Computed values

We ran phonons alone in r2SCAN, at 300 K on MgPtTe [F-43m] and found that its electronic mean free path ℓ at T = 300 K calculated with r²SCAN is 12.2 nm.